First-principles data

| Compound | Symmetry | Functional | Result |
|---|---|---|---|
| B1 lead(II) sulfide | - | r2SCAN, for its lowest face | surface energy 0.25 J m-2; surface ionization energy 4.41 eV |
| monoclinic Na<sub>3</sub>AgCu<sub>4</sub>O<sub>8</sub> | C2/m | r2SCAN+U, for its lowest face | surface energy 0.36 J m-2; work function Φ 5.38 eV |